First-principles data

We ran PBEsol on the F interstitial (F<sub>i</sub>) in CoSi (No. 198) (remark: not checked against measurements; it's magnetic in only some functionals) and found that its formation energy relative to that of F's most stable site (extreme Co-rich limit, where a native defect costs no energy) is 2.12 eV, its formation energy relative to that of F's most stable site (extreme Si-rich limit, where a native defect costs no energy) is 3.00 eV and its formation energy relative to that of F's most stable site (chemical potentials midway between their two extremes) is 1.99 eV. We ran PBEsol on a single Ag adatom on one layer of pseudomorphic Ag on Mo(110) (remark: the same calculation in r2SCAN+rVV10 missed its lab check on metal adatoms; the clean slab's structure differs between functionals; the added element's arrangement is assumed) and found that its adsorption energy from the free atom (negative if bound) is -2.524 eV. When the aqueous cleavage of the Ge-N bond of Ge(OH)3-NHGeH3 (a cluster model of germanium oxynitride) by OH⁻ (3 additional explicit water molecules, 1 M etchant, associative mechanism) is calculated with r2SCAN-D4/SMD//B3LYP-D4 (remark: this method missed its lab check), the Gibbs energy of the reactant complex relative to the separated reactants (25 °C) is -5.7 kJ/mol, the Gibbs energy of the first transition state relative to the separated reactants (Ge-O forms and H transfer, 25 °C) is 21.8 kJ/mol, the Gibbs energy of the first intermediate relative to the separated reactants (adduct, 25 °C) is -8.8 kJ/mol, the Gibbs energy of the second transition state relative to the separated reactants (H transfer, 25 °C) is 10.0 kJ/mol, the Gibbs energy of the second intermediate relative to the separated reactants (adduct, 25 °C) is -1.3 kJ/mol and the Gibbs energy of the third transition state relative to the separated reactants (H transfer, 25 °C) is -0.9 kJ/mol. When the reaction Mg* + 2 Cl* + iPrOH(g) → Mg vacancy + MgCl(OiPr)(g) + HCl(g) at a top Mg atom (originally bonded to 5 Cl) on (10-14) surface of MgCl<sub>2</sub> (surface unit cell of 1.56 nm²) is calculated with r2SCAN+rVV10 (remark: this method missed its lab check on which materials etch), the overall reaction energy per atom removed is 4.23 eV. We ran DD-r2SCAN on a vacancy of O next to a vacancy of O in beta-Ga2O3 (C2/m) (on the O site with 3 Ga neighbours at a mean 1.91 Å and the O site with 3 Ga neighbours at a mean 1.87 Å, net spin 0 μB at charge +2 and 1 μB at charge +1) (remark: one charge is never the lowest (negative U); such values missed their lab check) and found that its relaxation energy (charge +2, from the geometry of charge +1) is 1.32 eV, its Huang Rhys factor (charge +2, from the geometry of charge +1) is 60, its effective phonon energy (charge +2, along the +2/+1 configuration coordinate) is 18 meV and its effective phonon energy (charge +1, along the +2/+1 configuration coordinate) is 20 meV. We ran transition-state theory on HSE06-D3(BJ)//r2SCAN+rVV10 on butanethiol adsorbed on (0001) surface of β-Si<sub>3</sub>N<sub>4</sub> bearing 6.0 chlorine atoms and 6.0 NH groups per square nanometer (A = 1.50 nm², P = 10 Pa) (remark: not checked against measurements) and found that its log10 of the equilibrium fractional coverage by the intact molecule, ignoring reactions (250 °C) is -9.0. When an ordered monolayer of the thiol C18H38S (R-SH → RS* + H*, R = octadecyl, H* on a surface anion) on bare wurtzite ZnO(10-10) (areal density 3.98 nm⁻², 2-molecule supercell) is calculated with optB88-vdW on rev-vdW-DF2 geometries (remark: this kind of calculation missed its lab check; such changes were mostly too negative), the change in work function on coating (the step in the vacuum level, with no band bending) is -0.78 eV. We ran r2SCAN on HSE06 geometries on a Zr self-interstitial (Zr<sub>i</sub>) in monoclinic ZrO<sub>2</sub> (No. 14) (charge -1, spin 1/2, about C1 symmetry, nucleus: O with 5 Zr at 2.12 to 2.34 Å, 4.71 Å from the atom with the most spin) (remark: in a test radical the isotropic part was over 25% off the all-electron value) and found that its isotropic ¹⁷O hyperfine coupling a is -16.1 MHz and its axial ¹⁷O hyperfine coupling b (A∥ = a + 2b) is -1.26 MHz. We ran optB88-vdW//rev-vdW-DF2 on the reaction CCHCH(O)CH2CC* + O* → CCCH2CH(O)CC* + OH* on W(110) (remark: the same calculation in rev-vdW-DF2 missed its lab check) and found that its activation barrier from the separately adsorbed reactants is 2.02 eV. When the intrinsic superlattice stacking fault (S-ISF) on (111) in Al<sub>3</sub>Sc (No. 221) (1/3[-1-12] shift, compressed by 3% perpendicular to the fault, work against the constant load included) is calculated with PBEsol on r2SCAN geometries (remark: the same calculation in r2SCAN missed its lab check), the fault energy is 187 mJ/m². We ran a collision-limit estimate on r2SCAN-D4//PBE0-D3(BJ) on the gas-phase reaction V(NtBu)Br3 → V(NtBu)Br2 + Br (remark: not checked against measurements) and found that its log10 of an upper bound on the high-pressure rate constant in s⁻¹ (200 °C) is -15.7, its log10 of an upper bound on the high-pressure rate constant in s⁻¹ (300 °C) is -9.7 and its log10 of an upper bound on the high-pressure rate constant in s⁻¹ (400 °C) is -5.6. When the gas-phase dissociation SnEtCl2 → SnCl2 + C2H5 is calculated with CCSD(T)//ωB97X-D3(BJ) (remark: not checked against measurements), the bond dissociation energy at 0 K is 0.85 eV. When CF2 adsorbed on bare TiN(100) (coverage 0.86 per nm², intact) is calculated with rev-vdW-DF2, the shortest bond from adsorbate C to surface Ti is 2.12 Å. When the reaction AlOF<sub>2</sub>(g) + e⁻ → AlOF⁻(g) + F(g) is calculated with r2SCAN-D4//ωB97X-D3(BJ) (remark: not checked against measurements), the thermochemical threshold energy at 0 K is 3.29 eV. When BMe3 adsorbed on bare C54-TiSi2(001) (non-dissociative adsorption, θ = 0.64 nm⁻²) is calculated with optB88-vdW (remark: not checked against measurements; the thin slab distorts; the surface is metastable, as it has a lower form; a bond of the surface opens), the adsorption energy (negative if bound) is -1.13 eV. We ran ωB97M-V//ωB97X-D3(BJ) on dissociative electron capture by gaseous SnOF to give SnO + F⁻ (remark: not checked against measurements) and found that its thermochemical threshold energy at 0 K is -0.22 eV.